DFT results

NiRhScY [F-43m], Nb incorporated on the Sc sublattice, site fraction 1/8 by r²SCAN → lattice constant a 6.591 Å, mean distance from the doped site to its 8 nearest neighbours 2.703 Å, change in volume per atom -0.097 %
AlFe2Ge [Pm-3m], Pb incorporated on the Ge sublattice (site 1 of 2), site fraction 1/8 by r²SCAN (remark: doubtful) → spin polarisation near the Fermi level -19.71 %, net spin moment of the cell 2.36 μB, largest spin moment on one atom 1.217 μB
BaSrPdAl [R3m], (11-20) surface, 6.6 Å film by v2-sregTM → density of states within about 0.2 eV of the Fermi level 0.973 states/eV per atom
ordered Na0.5Li0.5NbSe2 [P-3m1] by PBEsol → mean electron mass 0.52 electron masses
PSSc4Se2 [P2/m], neutral Se vacancy (site 2 of 2), 32-atom supercell, elemental reference states by r²SCAN → defect formation energy 4.08 eV
CrN2Nb2Ta [P4/nmm], (100) surface, d_slab = 9.2 Å by r²SCAN → work function 3.74 eV
ordered MoSSe0.5Te0.5 [R3m] by HSE06 → computed widest gap near the Fermi level 0.859 eV, computed gap between filled and empty levels 0.859 eV
Co3V [Pm-3m], Pd incorporated on the Co sublattice, site fraction 1/24 by PBEsol → substitution energy 0.44 eV
CuAu-type IrNb, Sn incorporated on the Ir sublattice, site fraction 1/16 by r²SCAN (remark: doubtful) → substitution energy 0.65 eV
Au2Ag [Cmcm], (100) surface, 8.2 Å film by PBEsol → work function 4.85 eV
Y2Cu2O5 [Pnma], Ag substituting for Cu (4-fold site), 1 in 8 by r²SCAN → lattice constant a 6.219 Å, lattice constant b 11.20 Å, lattice constant c 7.125 Å, mean distance from the doped site to its 4 nearest neighbours 2.251 Å, change in volume per atom 0.612 %
AuNZr3 [Pm-3m] by PBEsol → Poisson's ratio (Hill average) 0.304, longitudinal speed of sound in a polycrystal 5.440 km/s, transverse speed of sound in a polycrystal 2.886 km/s, elastic Debye temperature 372.3 K
Zr3S2Se3Te, sheet by HSE12 → ionization potential 5.76 eV
Cu5Pt7 [Pmm2] by optB86b-vdW → density of states within about 0.4 eV of the Fermi level 0.764 states/eV per atom
H6MnNaRb2 [P-3m1] by MACE-MPA-0+D3(BJ) (machine-learned potential) (remark: without LO-TO splitting) → top optical phonon 1462 cm⁻¹
RuI3 (ruthenium(III) iodide) [P63/mcm], Mn incorporated on the Ru sublattice, site fraction 1/6 by HSE06 → net spin moment of the cell 1.002 μB, largest spin moment on one atom 4.318 μB